transition-state theory on RPBE//r²SCAN+rVV10 run on α-cristobalite SiO2(101) with 4.9 F per nm², etch step (*O)3SiF + H(g) → (*O)2SiF• + *OH (H• breaking the Si-O back bond, from the O side), 1.63 nm² cell (remark: r2SCAN+rVV10 missed its lab check on barriers; a lower path may exist; semilocal DFT tends to lower or remove radicals' barriers) finished: log10 of the reaction rate per free site in s⁻¹ from the gas phase at 1 Torr and 25 °C = -22.3, log10 of the reaction rate per free site in s⁻¹ from the gas phase at 1 Torr and 250 °C = -10.5, log10 of the reaction rate per free site in s⁻¹ from the gas phase at 1 Torr and 600 °C = -4.2
transition-state theory on HSE06-D3(BJ)//r²SCAN+rVV10 with a ωB97M-V cluster correction run on otherwise H-passivated Ge(001)-2×1 surface, reaction Si3H8(g) → SiH(SiH3)2* + H* (dissociative adsorption; SiH(SiH3)2 goes to the Ge atom and H to the Sn atom) at the two atoms of one dimer (bare Ge and bare Sn), periodic surface cell, 2.56 nm² (remark: r2SCAN+rVV10 missed its lab check on barriers; a lower path may exist) finished: log10 of the reaction rate per free site in s⁻¹ from the gas at 1 Torr and 300 °C = -3.5, log10 of the reaction rate per free site in s⁻¹ from the gas at 1 Torr and 400 °C = -2.8, log10 of the reaction rate per free site in s⁻¹ from the gas at 1 Torr and 500 °C = -2.2, log10 of the surface reaction rate constant in s⁻¹, starting from the adsorbed state, at 300 °C = 2.4, log10 of the surface reaction rate constant in s⁻¹, starting from the adsorbed state, at 400 °C = 3.9, log10 of the surface reaction rate constant in s⁻¹, starting from the adsorbed state, at 500 °C = 5.1
transition-state theory on r²SCAN+rVV10 run on Si0.5Ge0.5(100)-(2×1), with one H on each dimer atom, etch step H2O2(g) → H2O (near the surface, with no covalent bond to it) + O (on its neighbour Si and a further Si), with the surface's Si-Si parted (the first reaction of H2O2 near the Ge-Si back bond of (*Si)2(*SiH)GeH), near the site: one Si atom starts bonded to Si at 2.35, Ge at 2.38, Ge at 2.40, Ge at 2.41 Å, 1.22 nm² cell (remark: this method missed its lab check on barriers; another bond may react more easily; one random arrangement of the alloy) finished: log10 of the reaction rate per free site (s⁻¹) from the gas at 1 Torr and 25 °C = -2.6, log10 of the reaction rate per free site (s⁻¹) from the gas at 1 Torr and 250 °C = -0.5, log10 of the reaction rate per free site (s⁻¹) from the gas at 1 Torr and 600 °C = 0.9, log10 of the surface reaction rate constant in s⁻¹ at 25 °C, from the adsorbed state = 2.6, log10 of the surface reaction rate constant in s⁻¹ at 250 °C, from the adsorbed state = 6.6, log10 of the surface reaction rate constant in s⁻¹ at 600 °C, from the adsorbed state = 8.7
transition-state theory on HSE06-D3(BJ)//r²SCAN+rVV10 with a ωB97M-V cluster correction run on H-covered Ge(111) with one adatom bound to each topmost Ge, etch step (*Ge)Ge(OH)3 + HF(g) → *GeH + GeF(OH)3(g) (HF breaking the last Ge-Ge back bond), supercell cross-section 1.25 nm² (remark: r2SCAN+rVV10 missed its lab check on barriers) finished: log10 of the reaction rate per free site in s⁻¹ from the gas phase at 1 Torr and 25 °C = -25.1, log10 of the reaction rate per free site in s⁻¹ from the gas phase at 1 Torr and 250 °C = -13.5, log10 of the reaction rate per free site in s⁻¹ from the gas phase at 1 Torr and 600 °C = -7.3, log10 k (k in s⁻¹, reaction from the adsorbed state, 25 °C) = -22.8, log10 k (k in s⁻¹, reaction from the adsorbed state, 250 °C) = -7.7, log10 k (k in s⁻¹, reaction from the adsorbed state, 600 °C) = 0.4
transition-state theory on RPBE//r²SCAN+rVV10 run on otherwise H-covered Si(001)-2×1, reaction GeH3SiH3(g) → GeH2SiH3* + H* (dissociative adsorption) at the two atoms of one dimer (bare Si and bare Si), 2.36 nm² cell (remark: r2SCAN+rVV10 missed its lab check on barriers) finished: log10 of the reaction rate per free site (s⁻¹) from the gas phase at 1 Torr and 400 °C = -1.2, log10 of the reaction rate per free site (s⁻¹) from the gas phase at 1 Torr and 600 °C = -0.6, log10 of the reaction rate per free site (s⁻¹) from the gas phase at 1 Torr and 800 °C = -0.1, log10 of the reaction rate per free site (s⁻¹) from the gas phase at 1 Torr and 1000 °C = 0.2
transition-state theory on r²SCAN+rVV10 run on clean GaAs(111)B(2×2) slab, reaction SiH4(g) → SiH3* + H* (dissociative adsorption) at two atoms of one trimer (bare As and bare As), periodic surface cell, 1.66 nm² (remark: this method missed its lab check on barriers; a lower path may exist) finished: log10 of the reaction rate per free site in s⁻¹ from the gas at 1 Torr and 400 °C = -9.7, log10 of the reaction rate per free site in s⁻¹ from the gas at 1 Torr and 550 °C = -7.3, log10 of the reaction rate per free site in s⁻¹ from the gas at 1 Torr and 700 °C = -5.6, log10 of the surface reaction rate constant in s⁻¹, starting from the adsorbed state, at 400 °C = -2.6
transition-state theory on RPBE//r²SCAN+rVV10 run on β-Si3N4(10-10) with 4.5 × 10¹⁴ NH2/cm² and 4.5 × 10¹⁴ NH/cm², etch step (*N)3Si(NH2) + HCl(g) → (*N)3SiCl + NH3(g) (HCl replacing NH2), supercell cross-section 1.32 nm² (remark: r2SCAN+rVV10 missed its lab check on barriers; a higher saddle may lie on the way; a lower path may exist; the saddle covers only a later part of the step) finished: log10 of the reaction rate per free site in s⁻¹ from the gas phase at 1 Torr and 600 °C = -1.5